Computed values

Experiment gives Co2MnGa (Fm-3m) an ordered moment of 3 μB (L21, for Mn). According to AM05, L21 Co2MnGa has a density of states within about 0.2 eV of the Fermi energy of 0.606 states/eV per atom, a Fermi-surface average of vF of 1.858 10⁵ m/s, a DOS spin polarization near EF of 65.78 % and a maximum local spin moment of 2.597 Bohr magnetons.

At the LAK level, CoAl (space group No. 166) (-2% (0001) biaxial strain) shows a density of states within about 0.2 eV of the Fermi energy of 0.492 states/eV per atom, a Fermi-surface average of vF of 4.869 10⁵ m/s, a DOS spin polarization near EF of -39.74 % and a maximum local spin moment of 1.523 Bohr magnetons.

At the WC level, Ge9C (space group No. 8) shows a density of states within about 0.2 eV of the Fermi energy of 0.067 states/eV per atom.

According to DFT-LDA, Si2C3 (space group No. 160) (under 6 GPa) has a density of states within about 0.2 eV of the Fermi energy of 0.142 states/eV per atom.

According to DFT-LDA, SiC (space group P63/mmc) (-1% uniaxial strain along [11-20]) has a density of states within about 0.2 eV of the Fermi energy of 0.117 states/eV per atom, an elastic strain energy of 1.490 meV per atom and a σ (uniaxial, tension positive) of -5.789 GPa.

According to GGA-PBEsol, Hf2TiN3 (space group No. 139) (remark: doubtful) has a density of states within about 0.2 eV of the Fermi energy of 0.334 states/eV per atom.

At the DFT-LDA level, umangite (Cu3Se2) (+1% (001) biaxial strain) shows a density of states within about 0.2 eV of the Fermi energy of 0.828 states/eV per atom.

According to DFT-LDA, SnGe2 (space group C2/m) has a density of states within about 0.2 eV of the Fermi energy of 0.060 states/eV per atom.

According to GGA-PBEsol, A15 Nb3Sn (space group Pm-3n) has a density of states within about 0.2 eV of the Fermi energy of 1.453 states/eV per atom.

According to AM05, NbCrP8 (space group No. 5) has a density of states within about 0.2 eV of the Fermi energy of 0.272 states/eV per atom.

According to optB88-vdW, NbTi3C2Si2 (space group Pmm2) (+0.5% biaxial strain in the (010) plane) has a density of states within about 0.2 eV of the Fermi energy of 0.707 states/eV per atom, an elastic strain energy of 0.782 meV per atom and an average in-plane stress (σxx + σyy)/2 (tensile > 0) of 1.450 GPa.

According to GGA-PBEsol, Zn4ZrP2Sb2 (space group No. 123) has a density of states within about 0.2 eV of the Fermi energy of 0.239 states/eV per atom.

According to GGA-PBE, Sr2CoWS6 (space group No. 225) (under 8 GPa) (remark: doubtful) has a density of states within about 0.2 eV of the Fermi energy of 0.342 states/eV per atom and a DOS spin polarization near EF of 30.91 %.

According to PBE+D3(BJ), W2SnS6 (space group P3m1) (+2.25% shear strain between [1-100] and [11-20]) has a density of states within about 0.2 eV of the Fermi energy of 0.072 states/eV per atom, an elastic strain energy of 2.207 meV per atom and a shearing stress (τ) of 1.668 GPa.

According to r2SCAN+rVV10, LaNiSi (space group No. 109) has a density of states within about 0.2 eV of the Fermi energy of 0.727 states/eV per atom.

According to r²SCAN, Ti3Co2NiSi3 (space group No. 38) (+1.5% (001) biaxial strain) has a density of states within about 0.2 eV of the Fermi energy of 0.651 states/eV per atom.